First-principles data

r2SCAN-D4//ωB97X-D3(BJ) predicts that dissociative ionization of gaseous Al(SiH<sub>3</sub>) by electron impact yielding Al⁺ + SiH<sub>3</sub> + 2 e⁻ (remark: not checked against measurements) has a 0 K thermochemical threshold energy of 8.37 eV. rev-vdW-DF2 gives the reaction NH3* → NH2* + H* on Mo(110) precovered with 1.7 (Cp) per nm² (1.75 nm² cell) (remark: this method missed its lab check on clean surfaces' barriers) a forward activation barrier from the adsorbed reactant of 0.76 eV and an E<sub>TS</sub> − E(separately adsorbed products) of 1.68 eV. r2SCAN+rVV10 on rescaled r2SCAN geometries predicts that interstitial N in Pd2Si (P-62m) (under 1 bar each of NH3 and H2, if no compound forms) (remark: not checked against measurements) has a log₁₀ c<sub>eq</sub> (dissolved N atoms per host atom, T = 100 °C) of -32.9, a log₁₀ c<sub>eq</sub> (dissolved N atoms per host atom, T = 400 °C) of -17.7 and a log₁₀ c<sub>eq</sub> (dissolved N atoms per host atom, T = 800 °C) of -10.4. HSE06 (relaxed in HSE06) gives the F-for-O substitution in amorphous In-Zn oxide with 2 In to every 1 Zn (at an O site originally bonded to Zn at 1.87 Å, In at 2.04 Å, Zn at 2.05 Å) (remark: a learned potential made the glass; not checked against measurements; one site in one model) a ΔE for filling V_O with ½F<sub>2</sub> (q = 0 → +1, E<sub>F</sub> = E<sub>CBM</sub>, negative if favorable) of -4.02 eV and a ΔE for filling V_O with ½F<sub>2</sub> (q = +2 → +1, E<sub>F</sub> = E<sub>CBM</sub>, negative if favorable) of -4.92 eV. HSE06 gives a stack of Al2O3 on In0.5Ga0.5As(110) (interface 2, the lower (110) face of In0.5Ga0.5As against Al2O3) (remark: one small model of the interface; the alloy is an ordered stand-in; this method missed its lab check) a valence band edge of In<sub>0.5</sub>Ga<sub>0.5</sub>As relative to that of amorphous Al<sub>2</sub>O<sub>3</sub> of 3.27 eV and a conduction band offset, E<sub>C</sub>(a-Al<sub>2</sub>O<sub>3</sub>) − E<sub>C</sub>(In<sub>0.5</sub>Ga<sub>0.5</sub>As) of 1.65 eV. HSE06 on r2SCAN geometries gives an O atom (bonded to 1 Ga and 3 Zn at 1.95 to 2.07 Å) in amorphous oxide with a metal composition of In:Ga:Zn = 3:1:2 (defect-free, quenched sample 7) (remark: such values missed their lab check; a learned potential made the glass) a ¹⁷O quadrupole coupling constant (C_Q) of -3.23 MHz. RPBE//rev-vdW-DF2 predicts that the reaction CCH2CHC* → CCHCHC* + H* on Ir(111) has a forward activation barrier from the adsorbed reactant of 0.93 eV. RPBE-D3//r2SCAN+rVV10 gives acetic acid adsorbed on Si0.5Ge0.5(100)-(2×1), with one H on each dimer atom (coverage 0.82 per nm², intact) (remark: not checked against measurements; one random arrangement of the alloy; at best metastable, as a reacted form is lower in r2SCAN+rVV10) an E<sub>ads</sub> (negative for stable adsorption) of -0.28 eV. RPBE//rev-vdW-DF2 gives the NH<sub>2</sub>CH<sub>2</sub>CH<sub>2</sub>NH<sub>2</sub> adsorbate on the Al/Ni-terminated NiAl(110) facet (remark: the same calculation in rev-vdW-DF2 missed its lab check) an adsorption energy (negative values indicate binding) of -0.57 eV and an E<sub>f</sub> [NH<sub>3</sub>(g)/CH<sub>4</sub>(g)/H<sub>2</sub>(g) reference] of 2.32 eV. r2SCAN+rVV10 predicts that TiCl<sub>4</sub>/hydroxylated m-HfO<sub>2</sub>(001), bridging OH density 7.6 nm⁻² (coverage 0.95 per nm², intact) (remark: not checked against measurements) has an E<sub>ads</sub> (negative for stable adsorption) of -2.17 eV. r2SCAN+rVV10//rev-vdW-DF2 predicts that SiCl<sub>3</sub>CH<sub>3</sub>* → CH<sub>3</sub>* + SiCl<sub>3</sub>* on W(110) (remark: not checked against measurements) has a reaction energy with each species adsorbed separately of -1.85 eV. r2SCAN predicts that an O atom (neighbours Zn at 1.83 Å (which has 2 O), Zn at 1.92 Å (4 O), Zn at 2.00 Å (4 O), Zn at 2.48 Å (4 O); 4.19 Å from the defect) at an O vacancy holding one H (charge 0; as H on metal; the missing O was bonded to 2 Ga and 1 Zn; nearest metals Ga at 1.8 Å, Zn at 2.0 Å, Ga at 2.4 Å, Zn at 2.5 Å and Zn at 3.1 Å) in amorphous In-Ga-Zn oxide (In:Ga:Zn = 1:3:6) (remark: a learned potential made the glass; it may ionize in a larger cell; this form is never the stable one in HSE06) has a s contribution to the local spin moment in the PAW sphere of 0.006 electrons and a spin-up minus spin-down p occupancy of the atom's PAW sphere of 0.054 electrons. ωB97M-V//ωB97X-D3(BJ) predicts that F⁺ fragment ion production via e⁻ + AlHFCl → AlHCl + F⁺ + 2e⁻ in the gas phase (remark: not checked against measurements) has a 0 K thermochemical threshold energy of 24.18 eV. r2SCAN-D4/SMD//B3LYP-D4 gives the aqueous reaction Br2 + InCl2(PH2)(H2O) → PH2Br + InBrCl2(H2O) (undissociated molecules at 1 mol/L in pure water, no explicit solvent) (remark: checked against only a few measurements) a ΔG at 25 °C of -175.8 kJ/mol. ωB97M-V//ωB97X-D3(BJ) gives the gas-phase dissociative electron attachment e⁻ + tBuNH2 → (CH3)2CNH2 + CH3⁻ (parent molecule: tert-butylamine) (remark: not checked against measurements) a 0 K thermochemical threshold energy of 3.39 eV. scalar-relativistic Hartree-Fock gives an isolated pair of neutral Sr and Hg atoms (lowest electronic state found, relative to the separate atoms) (remark: not checked against measurements) an energy relative to the separated atoms at R = 0.35 Å of 10326.0 eV, an energy relative to the separated atoms at R = 0.4 Å of 7125.2 eV, an energy relative to the separated atoms at R = 0.45 Å of 5007.4 eV, an energy relative to the separated atoms at R = 0.5 Å of 3560.3 eV, an energy relative to the separated atoms at R = 0.6 Å of 1934.5 eV and an energy relative to the separated atoms at R = 0.7 Å of 1136.0 eV.